Computed values

crystal  space group  system  theory  theoretical energy gap [eV]
C5H4O3  P21/c  at 2 GPa  DD-PBE0  6.10